Task: estimate the r2SCAN+rVV10 result for tetragonal CuCd$_{2}$GaSe$_{4}$ (space group I-42m).
Answer: shortest Cu–Se distance 2.43 Å, shortest Ga–Se distance 2.43 Å and shortest Cd–Se distance 2.63 Å

Q: What does r2SCAN+rVV10 give for triclinic MgRu$_{2}$O$_{8}$ (space group P1)?
A: The shortest Ru–O distance is 1.68 Å and the shortest Mg–O distance is 1.93 Å.

Task: estimate the DFT (r2SCAN) result for pseudobrookite magnesium dititanate.
Answer: shortest Ti–O distance 1.80 Å and shortest Mg–O distance 2.00 Å

Task: estimate the r2SCAN+U result for orthorhombic yttrium orthoferrite (space group Pnma).
Answer: shortest Fe–O distance 2.01 Å and shortest Y–O distance 2.23 Å